{"formula": "InAlWS6", "sg": "P-31c", "xc": "DFT-PBEsol", "formation energy [eV/atom]": -0.56}
{"formula": "YLiGa", "sg": "C2/m, monoclinic", "xc": "SevenNet-0 (machine-learned potential)", "remark": "doubtful: it relaxed to a cell whose proportions differ from the given one's by over 8%", "formation energy [eV/atom]": -0.43}
{"formula": "CoNi", "sg": "Pm-3m, cubic", "xc": "RPA@PBEsol", "remark": "doubtful: it includes the strain energy of another functional's geometry", "formation energy [eV/atom]": 0.11}
{"formula": "ordered In0.75Al0.25Sb", "sg": "C2/c, monoclinic", "xc": "PET-MAD-S 1.6 (machine-learned potential)", "formation energy [eV/atom]": -0.02}
{"formula": "Co4Mn3Fe", "sg": "Im-3m, cubic", "xc": "r²SCAN-L", "remark": "doubtful: it includes the strain energy of another functional's geometry", "formation energy [eV/atom]": -0.13}
{"formula": "Rb2Cu2HfTe4", "sg": "C2/m, monoclinic", "xc": "DFT (r2SCAN)", "formation energy [eV/atom]": -0.85}
{"formula": "ordered HgSe0.5Te0.5", "sg": "I-42m, tetragonal", "xc": "SCAN+rVV10", "remark": "doubtful: it includes the strain energy of another functional's geometry", "formation energy [eV/atom]": -0.15}
{"formula": "MnAg2Sn", "sg": "Fm-3m", "xc": "PET-OMat-S (machine-learned potential)", "formation energy [eV/atom]": 0.15}
{"formula": "Mg3La4Ge", "sg": "P4/mmm, tetragonal", "xc": "DFT-PBEsol", "formation energy [eV/atom]": -0.27}
{"formula": "In7Bi2", "sg": "P-31m, trigonal", "xc": "SCAN", "remark": "doubtful: it includes the strain energy of another functional's geometry", "formation energy [eV/atom]": 0.07}
{"formula": "Zr2ZnAl", "sg": "Pmmm, orthorhombic", "xc": "DFT (r2SCAN)", "formation energy [eV/atom]": -0.39}
{"formula": "ZnTa4In5", "sg": "P4/mmm, tetragonal", "xc": "rev-vdW-DF2", "remark": "doubtful: it includes the strain energy of another functional's geometry", "formation energy [eV/atom]": 0.25}
{"formula": "Cd3SeTe2", "sg": "I4/mmm, tetragonal", "xc": "SevenNet-0 (machine-learned potential)", "formation energy [eV/atom]": -0.36}
{"formula": "ordered Hf0.8Zr0.2Ag", "sg": "P4/mmm, tetragonal", "xc": "DFT (r2SCAN)", "formation energy [eV/atom]": 0.09}
{"formula": "Ru3Pt2Ag", "sg": "Cm, monoclinic", "xc": "DFT-PBEsol", "formation energy [eV/atom]": 0.17}
{"formula": "Ag3TeS3F", "sg": "R3m, rhombohedral", "xc": "PBEsol+D3", "formation energy [eV/atom]": -0.31}